Computed values

According to r2SCAN, ordered Mg0.25Cd0.75S0.5Se0.5 (R3m) has a unit cell dimension a of 4.206 Å, a unit cell dimension c of 41.37 Å, a density of 4.587 g cm⁻³ and a mean nearest-neighbor separation of 2.563 Å.

At the SevenNet-l3i5 (machine-learned potential) level, MoCo5RhGa (Pmmm) shows a polycrystalline shear wave velocity of 2.809 km s⁻¹ and a Debye temperature from elastic wave velocities of 407.5 K.

At the LDA+U level, B2 Cd1 O6 Si1 (R-3) shows a conduction-band effective mass of 0.61 mₑ.

At the r2SCAN level, AlB2-type manganese diboride (shear strain of +2.25% between the [0001] and [11-20] directions) shows a mean density of states in a window of roughly ±0.4 eV centred on EF of 0.144 states/eV per atom, a frequency of the highest optical mode at Γ in the computed cell of 904.9 cm⁻¹, a strain energy of 1.582 meV atom⁻¹ and a shearing stress (τ) of 2.841 GPa.

According to PBEsol, barium lead tin telluride (BaPb2SnTe4) (P2/m) (remark: doubtful) has a conduction-band effective mass of 0.12 mₑ.

At the PBEsol+D3(BJ) level, ordered In0.4Al0.6P0.8As0.2 (Imm2) shows a calculated bandgap of 1.4 eV.

According to HSE06, intermetallic YCuIn5 (P4/mmm) has a formation enthalpy of -0.3 eV/atom.

According to SevenNet-0 (machine-learned potential), intermetallic LiYPdPb (F-43m) has a polycrystalline longitudinal elastic wave velocity vl of 3.382 km s⁻¹, a polycrystalline shear wave velocity of 1.392 km s⁻¹ and a Debye temperature from elastic wave velocities of 172.5 K.

At the HSE06 level, AuInSn2 (P4/mmm) shows a calculated bandgap of 0.0 eV.

According to PBEsol, ordered Cs2S0.5Se0.5 (R-3m) has a formation enthalpy of -1.1 eV/atom.

According to r²SCAN+SOC, Br2 Cl1 Li3 (Imm2) has an average volume per atom of 23 Å³/atom.

According to LAK, titanium telluride (TiTe4) (P4/mcc) has a mean density of states in a window of roughly ±0.2 eV centred on EF of 0.243 states/eV per atom.

According to HSE06, intermetallic Pt3Rh (Pm-3m) (at a pressure of 2 GPa) (remark: doubtful) has a mean magnitude of the group velocity on the Fermi surface of 3.921 10⁵ m/s.

According to PBEsol, Pb4CGe3 (Amm2) has an average volume per atom of 30 Å³/atom.

According to BLYP, Ag4Pd4Ge (I4/mmm) (remark: doubtful: it includes the strain energy of another functional's geometry) has a formation enthalpy of 0.0 eV/atom.

According to LDA, strontium palladium arsenide (SrPdAs) (P63/mmc) has a mean density of states in a window of roughly ±0.2 eV centred on EF of 0.711 states/eV per atom.

According to r2SCAN, intermetallic RhNi7 (Fm-3m) (remark: without LO-TO splitting) has a top zone-centre optical mode of 307 cm⁻¹.

According to PET-OMAD-S (machine-learned potential), Cd2 Hg1 Se1 Te2 (Imm2) has a wavenumber of the lowest-lying optical phonon at the Brillouin zone centre (negative if imaginary) of 24.76 cm⁻¹.

According to PBEsol+SOC, intermetallic PtNi3 (R-3m) has a mean density of states in a window of roughly ±0.2 eV centred on EF of 1.671 states/eV per atom, a maximum atom-resolved spin moment of 0.701 μ_B and a largest orbital moment magnitude on any atom of 0.064 μ_B.

At the r²SCAN+D3(BJ) level, Mo1 S1 Te1 (Cm) (under uniaxial strain of +3% in the [010] direction) (remark: without LO-TO splitting) shows a top zone-centre optical mode of 409 cm⁻¹.

At the r2SCAN level, wurtzite magnesium telluride (under uniaxial strain of -3% in the [11-20] direction) (remark: without LO-TO splitting) shows a top zone-centre optical mode of 270 cm⁻¹.

According to PBEsol, intermetallic YPt4CuGa2 (P4/mmm) (using the YRh4CuGa2 cell parameters) has a mean density of states in a window of roughly ±0.2 eV centred on EF of 0.538 states/eV per atom.

At the LDA level, Zr2GeC (R3m) shows an average volume per atom of 16 Å³/atom.

At the WC level, intermetallic Ta3Mo2Co (P4/mmm) shows a mean density of states in a window of roughly ±0.2 eV centred on EF of 0.845 states/eV per atom.